Computed values

formula, symmetry, method, ΔEf [eV/atom]
orthorhombic ordered GeS0.5Se0.5, Pmn21, rev-vdW-DF2, -0.32